Compound  Space group  Functional  Remark  Result
ZrTaRu2  Fm-3m  HISS  -  elastic stiffness constant C44 102.9 GPa; ν_H 0.308; longitudinal acoustic velocity (polycrystalline average) 5.708 km s⁻¹; transverse acoustic velocity v_T in polycrystalline form 3.006 km s⁻¹; elastic Debye temperature θ_D 395.8 K
TiAg5  P4/mmm  PET-OMat-S (machine-learned potential)  -  elastic stiffness constant C44 40.33 GPa; ν_H 0.370; longitudinal acoustic velocity (polycrystalline average) 3.723 km s⁻¹; transverse acoustic velocity v_T in polycrystalline form 1.693 km s⁻¹; elastic Debye temperature θ_D 218.0 K
Na3LuF6  R3  PET-MAD-S 1.6+D3(BJ) (machine-learned potential)  -  elastic stiffness constant C44 24.61 GPa; ν_H 0.321; longitudinal acoustic velocity (polycrystalline average) 4.292 km s⁻¹; transverse acoustic velocity v_T in polycrystalline form 2.204 km s⁻¹; elastic Debye temperature θ_D 306.6 K
Ba3Zn3SbAs2H3  R3  PET-OMAD-S (machine-learned potential)  -  elastic stiffness constant C44 35.42 GPa; ν_H 0.231; longitudinal acoustic velocity (polycrystalline average) 3.871 km s⁻¹; transverse acoustic velocity v_T in polycrystalline form 2.289 km s⁻¹; elastic Debye temperature θ_D 274.2 K
Ge7Si3  R3m  MACE-MPA-0 (machine-learned potential)  -  elastic stiffness constant C44 37.51 GPa; ν_H 0.262; empirical Vickers hardness estimate 6.482 GPa; longitudinal acoustic velocity (polycrystalline average) 5.505 km s⁻¹; transverse acoustic velocity v_T in polycrystalline form 3.125 km s⁻¹; elastic Debye temperature θ_D 367.0 K
CaZrPd2  P4/mmm  PET-OMat-S (machine-learned potential)  -  elastic stiffness constant C44 21.74 GPa; ν_H 0.331; longitudinal acoustic velocity (polycrystalline average) 3.996 km s⁻¹; transverse acoustic velocity v_T in polycrystalline form 2.007 km s⁻¹; elastic Debye temperature θ_D 242.9 K
LaLu2NO2  P-3m1  MACE-MPA-0 (machine-learned potential)  -  elastic stiffness constant C44 89.19 GPa; ν_H 0.246; longitudinal acoustic velocity (polycrystalline average) 5.106 km s⁻¹; transverse acoustic velocity v_T in polycrystalline form 2.963 km s⁻¹; elastic Debye temperature θ_D 403.9 K
TaRuCu2  I4/mmm  PET-MAD-S 1.6 (machine-learned potential)  -  elastic stiffness constant C44 114.5 GPa; ν_H 0.375; longitudinal acoustic velocity (polycrystalline average) 4.550 km s⁻¹; transverse acoustic velocity v_T in polycrystalline form 2.035 km s⁻¹; elastic Debye temperature θ_D 286.2 K
TaSi3CGe3  R3m  MACE-MPA-0 (machine-learned potential)  -  elastic stiffness constant C44 19.93 GPa; ν_H 0.380; longitudinal acoustic velocity (polycrystalline average) 5.063 km s⁻¹; transverse acoustic velocity v_T in polycrystalline form 2.229 km s⁻¹; elastic Debye temperature θ_D 280.8 K
HgCd2S2Te  P3m1  Stillinger-Weber (force field)  -  elastic stiffness constant C44 24.17 GPa; ν_H 0.294; longitudinal acoustic velocity (polycrystalline average) 3.762 km s⁻¹; transverse acoustic velocity v_T in polycrystalline form 2.031 km s⁻¹; elastic Debye temperature θ_D 223.5 K
In2S2Se  I4_1md  DFT (PBEsol)  -  elastic stiffness constant C44 11.66 GPa; ν_H 0.250; longitudinal acoustic velocity (polycrystalline average) 2.797 km s⁻¹; transverse acoustic velocity v_T in polycrystalline form 1.615 km s⁻¹; elastic Debye temperature θ_D 170.9 K
BeHgGeTe4  I-4  DFT (PBEsol)  -  elastic stiffness constant C44 27.52 GPa; ν_H 0.268; longitudinal acoustic velocity (polycrystalline average) 3.072 km s⁻¹; transverse acoustic velocity v_T in polycrystalline form 1.730 km s⁻¹; elastic Debye temperature θ_D 185.9 K
CdZrZn2  P4/mmm  PET-MAD-S 1.6 (machine-learned potential)  doubtful: it relaxed to a cell whose proportions differ from the given one's by over 8%  elastic stiffness constant C44 58.23 GPa; ν_H 0.344; longitudinal acoustic velocity (polycrystalline average) 4.051 km s⁻¹; transverse acoustic velocity v_T in polycrystalline form 1.977 km s⁻¹; elastic Debye temperature θ_D 252.3 K
Ga4PAs2Sb  R3m  GFN1-xTB (tight binding)  -  elastic stiffness constant C44 23.21 GPa; ν_H 0.347; empirical Vickers hardness estimate 3.028 GPa; longitudinal acoustic velocity (polycrystalline average) 4.201 km s⁻¹; transverse acoustic velocity v_T in polycrystalline form 2.032 km s⁻¹; elastic Debye temperature θ_D 233.0 K
CaZn2Al2  P4/nmm  PET-OMat-S (machine-learned potential)  -  elastic stiffness constant C44 30.37 GPa; ν_H 0.312; longitudinal acoustic velocity (polycrystalline average) 4.872 km s⁻¹; transverse acoustic velocity v_T in polycrystalline form 2.545 km s⁻¹; elastic Debye temperature θ_D 313.8 K
ScNbP2  R3m  MACE-MPA-0 (machine-learned potential)  -  elastic stiffness constant C44 92.84 GPa; ν_H 0.208; longitudinal acoustic velocity (polycrystalline average) 6.493 km s⁻¹; transverse acoustic velocity v_T in polycrystalline form 3.942 km s⁻¹; elastic Debye temperature θ_D 503.8 K
CsRb2CeCl6  R3  MACE-MPA-0 (machine-learned potential)  -  elastic stiffness constant C44 5.16 GPa; ν_H 0.342; longitudinal acoustic velocity (polycrystalline average) 2.703 km s⁻¹; transverse acoustic velocity v_T in polycrystalline form 1.324 km s⁻¹; elastic Debye temperature θ_D 128.1 K
W2AgCuAl8  P312  MACE-MPA-0 (machine-learned potential)  -  elastic stiffness constant C44 71.69 GPa; ν_H 0.330; longitudinal acoustic velocity (polycrystalline average) 5.398 km s⁻¹; transverse acoustic velocity v_T in polycrystalline form 2.721 km s⁻¹; elastic Debye temperature θ_D 367.1 K
V2PdCuS4  P-3m1  PET-MAD-S 1.6 (machine-learned potential)  -  elastic stiffness constant C44 16.85 GPa; ν_H 0.320; longitudinal acoustic velocity (polycrystalline average) 5.698 km s⁻¹; transverse acoustic velocity v_T in polycrystalline form 2.933 km s⁻¹; elastic Debye temperature θ_D 388.1 K
Mg2Co3Ga  R-3m  SevenNet-l3i5 (machine-learned potential)  -  elastic stiffness constant C44 36.87 GPa; ν_H 0.329; longitudinal acoustic velocity (polycrystalline average) 5.206 km s⁻¹; transverse acoustic velocity v_T in polycrystalline form 2.627 km s⁻¹; elastic Debye temperature θ_D 363.6 K
Na2LiInBr6  R3  DFT (PBEsol)  -  elastic stiffness constant C44 4.79 GPa; ν_H 0.262; longitudinal acoustic velocity (polycrystalline average) 2.426 km s⁻¹; transverse acoustic velocity v_T in polycrystalline form 1.378 km s⁻¹; elastic Debye temperature θ_D 147.8 K
LaScPd2  P4/mmm  MACE-MPA-0 (machine-learned potential)  -  elastic stiffness constant C44 22.07 GPa; ν_H 0.344; longitudinal acoustic velocity (polycrystalline average) 3.671 km s⁻¹; transverse acoustic velocity v_T in polycrystalline form 1.792 km s⁻¹; elastic Debye temperature θ_D 216.6 K
Co2FeAl  P4/mmm  PET-OMat-S (machine-learned potential)  -  elastic stiffness constant C44 137.8 GPa; ν_H 0.270; longitudinal acoustic velocity (polycrystalline average) 6.601 km s⁻¹; transverse acoustic velocity v_T in polycrystalline form 3.705 km s⁻¹; elastic Debye temperature θ_D 543.1 K
Mg2Pd3In  R-3m  MACE-MPA-0 (machine-learned potential)  -  elastic stiffness constant C44 27.41 GPa; ν_H 0.335; longitudinal acoustic velocity (polycrystalline average) 4.231 km s⁻¹; transverse acoustic velocity v_T in polycrystalline form 2.108 km s⁻¹; elastic Debye temperature θ_D 265.3 K